Calculated properties

formula; system; theory; remark; result
adsorbate-free Rh (111) facet; O atom (bonded to C, and to 2 Rh of the surface) of intact adsorbed acetone, coverage 1.01 per nm²; r2SCAN ΔSCF on r2SCAN+rVV10 geometries; not checked against measurements; "core-level O 1s binding-energy shift (relative to O bonded to C in gaseous acetone, after adding the adsorbate-free surface's work function) -2.24 eV; initial-state part of the O 1s shift (relative to O bonded to C in gaseous acetone, after adding the adsorbate-free surface's work function) 2.14 eV; final-state (screening) part of the O 1s shift (relative to O bonded to C in gaseous acetone, after adding the adsorbate-free surface's work function) -4.38 eV"
a-TiO2 slab with 4.1 surface OH per nm²; "reaction Ru(tmm)(CO)3 → Ru(tmm)(CO)2* + CO (Ru(tmm)(CO)3 = tricarbonyl(trimethylenemethane)ruthenium) at a full inhibitor layer of acetic acid (bound by AcOH + OH* → C2H3O2* + H2O; 4.1 per nm²), 1.46 nm² cell, gas at 10 Pa"; transition-state theory on HSE06-D3(BJ)//r2SCAN+rVV10; "not checked against measurements; one patch of a glass that a learned potential made; with estimated vibrations"; log10 of the first-order rate constant for desorption of the gaseous product in s⁻¹ at 250 °C 12.9
reduced-density amorphous InGaZnO4 (ρ = 4.75 g cm⁻³); In atom (bonded to 4 O at 2.05 to 2.10 Å), defect-free, quenched sample 8; r2SCAN meta-GGA; "such values missed their lab check, which had only other elements; a learned potential made the glass; the sign means little, as η is near 1"; "C_Q(¹¹⁵In) 130 MHz; EFG tensor asymmetry 0.99"
(2×1) phase of H-capped Si(001); "reaction Ga(CH3)3(g) + H* → Ga(CH3)2* + CH4(g) (exchange with a surface group; the two bonds swap partners) at a surface Si atom, 2.36 nm² cell"; transition-state theory on rev-vdW-DF2//r2SCAN+rVV10; not checked against measurements; "decadic logarithm of the unimolecular rate constant (s⁻¹) for reaction of the adsorbed complex at 800 °C 7.3; decadic logarithm of the unimolecular rate constant (s⁻¹) for reaction of the adsorbed complex at 1000 °C 8.0"
Si44O66 model of amorphous SiOₓ with x = 1.5; reaction Si-Si + H2O → Si-OH + H-Si of one molecule with one Si-Si bond, at the bond with the lowest transition state found; r2SCAN+rVV10; "barely checked against measurements; the glass is a bond-switching model; probably about 0.2 eV too low, to judge by coupled cluster on molecules"; energy barrier relative to the most stable pre-reaction complex at the bond 1.35 eV
bare (0001) face of ruthenium; methoxytrimethylsilane adsorbed, 1.01 nm² cell, gas at 10 Pa; transition-state theory on optB88-vdW//r2SCAN+rVV10; not checked against measurements; log10 of the equilibrium fractional coverage by the intact molecule at 250 °C, ignoring reactions -6.3
one additional Li atom in a densified amorphous SiO2 network; charge 0, mean over cells; DD-PBE0 on r2SCAN geometries; "not checked against measurements; the glass is a bond-switching model; charge or spin leaves the guest in some cells"; overall barrier to travel 10 Å from the most stable position 1.02 eV
the reaction cyclo[CH2CH2CHCHCH]* → CpH* + H* on N-terminated ε-TaN(10-11); -; rev-vdW-DF2; "this method missed its lab check; the barrier may be too low, as DFT didn't follow the whole path"; activation energy from the adsorbed reactant 0.81 eV